First-principles data

According to r2SCAN, Ca2RuIr3Ge4 (P-4m2) has a CIE L* of 79, a color coordinate a* of -1, a b* coordinate in CIELAB colour space of 4 and a C*ab of 4.
According to r2SCAN, RhPd12Pt3 (P4/mmm) has a minimum Pd–Pd interatomic distance of 2.74 Å, a distance between the nearest rhodium and palladium atoms of 2.74 Å and a distance between the nearest palladium and platinum atoms of 2.76 Å.
According to r2SCAN, Sr2RhH7 (C2/c) has an electric field gradient (EFG) Vzz at rhodium nuclei of 2.49 ×10²¹ V/m² and a ηQ(Rh) of 0.51.
According to r²SCAN+U, Ba2FeF6 (Cmce) has a bulk modulus K of 59 GPa.